VTaCsS5 in P-1 by r²SCAN+rVV10 → calculated band gap 0.5 eV
C18H14OS2 in P-1 by r²SCAN+rVV10 → calculated band gap 2.6 eV